Computed values

Calculations on tetragonal Ca₂Cu₄PtGe₃ [P4̄m2] with GGA-PBEsol yield a DOS within ~0.4 eV of EF of 0.394 states/eV per atom.
With GGA-PBEsol, we obtain for rhombohedral Sc₂SeS [R3m] a DOS within ~0.2 eV of EF of 0.213 states/eV per atom, a Fermi velocity averaged over the Fermi surface of 2.768 10⁵ m/s, an isotropic shear modulus μ (Hill approximation) of 63.13 GPa, a Young's modulus E in the Hill approximation of 156.7 GPa, an elastic constant C11 of 170.1 GPa and an elastic constant C12 of 53.70 GPa.
Calculations on a Cl_{S} center (site 2 of 3) in hexagonal Mo₃VS₆Se₂ [P6̄m2] (1 in every 18 substituted) with PBEsol+DMFT yield a largest local d moment surviving at long times in the paramagnet of 0.624 Bohr magnetons and a largest instantaneous d-electron local moment of 1.909 Bohr magnetons.
With MACE-MPA-0 (machine-learned potential), we obtain for a V_{Si}⁰ center (5-fold site) in tetragonal CeOsSi₃ [I4mm] (25-site supercell, all Δμ = 0 relative to the elemental phases) a defect formation energy of 2.26 eV.
With HSE12, we obtain for the (100) facet of monoclinic In₂AlAs₃ [C2] (18.9-Å-thick slab) (remark: doubtful: it includes the strain energy of another functional's geometry) a γ_surf of 0.67 J m-2.
Calculations on a V_{Pb}⁰ center in orthorhombic Pb₂FeNbO₆ [Amm2] (30-site supercell, all Δμ = 0 relative to the elemental phases) with HSE06 (remark: not the ground state; doubtful: it includes the strain energy of another functional's geometry) yield a defect formation energy of 4.04 eV.
With HSE06, we obtain for the (010) facet of monoclinic AgGe₂As₃ [Cc] (12.2-Å-thick slab) a computed band gap of 0.42 eV.
Calculations on a 2D form of tetragonal UNI [P4/nmm] (2L) with HSE06+D3(BJ) yield a highest spin moment of any atom of 1.620 Bohr magnetons.
Calculations on the (001) facet of orthorhombic BaIrP [Cmce] (7.7-Å-thick slab) with HSE06 (remark: doubtful: it includes the strain energy of another functional's geometry) yield a γ_surf of 1.36 J m-2.
Calculations on the (100) facet of orthorhombic K₃F₂Br [Immm] (10.7-Å-thick slab) with GGA-PBEsol yield an ionisation energy of 4.88 eV.
Calculations on orthorhombic CuPSe [Pnma] with r2SCAN+D3(BJ) yield a computed band gap of 0.00 eV.
With HSE06, we obtain for a V_{Cl}⁰ center in a sheet of Ag₂HfCl₆ (36 atoms per supercell) an ionisation energy of 5.58 eV.
With GAM, we obtain for a neutral N vacancy (next to 3 In, 1 Sc and 2 Y) in Y2Sc3In3N8 [Cmm2] (32-atom cell, from the pure elements) (remark: doubtful: it includes the strain energy of another functional's geometry) a defect formation energy of 1.03 eV.
With PET-OMat-S (machine-learned potential), we obtain for the (101) surface of Ta4RhCo [P4/mcc] (7.8 Å film) a γ_surf of 2.44 J m-2.
With HSE12s, we obtain for a thin (110)-oriented layer of Fe₂CuAl₃ (~8 Å thick, outermost Cu replaced by Au) a magnetic moment per atom of 0.87 μB/atom.
Calculations on a neutral W vacancy in WTiMo2Te8 [P-6m2] (48-atom cell) with optB86b-vdW yield a DOS within ~0.4 eV of EF of 0.427 states/eV per atom.